Within PBEsol, SSeZn2 [P-4m2] (+3% (100) biaxial strain, out-of-plane dimension fixed) is found to have a min. optical phonon freq. at Γ (imag. as negative) of 74.16 cm-1.

MoNbW2 [P4mm] was studied in PBEsol, where its density of electronic states g(E) within roughly 0.2 eV on either side of the Fermi level equals 0.449 states/eV per atom, its average vF equals 7.423 10⁵ m/s, its Hill shear modulus equals 122.6 GPa, its isotropic Young's modulus in the Voigt–Reuss–Hill (VRH) scheme equals 320.4 GPa, its elastic modulus C11 equals 476.3 GPa and its elastic modulus C12 equals 177.9 GPa.

Within LAK, AsBiCd3 [Cmme] is found to have a density of electronic states g(E) within roughly 0.2 eV on either side of the Fermi level of 0.296 states/eV per atom.

Cs2CuAsCl6 [Fm-3m] was studied in PBEsol, where its formation enthalpy equals -1.37 eV/atom.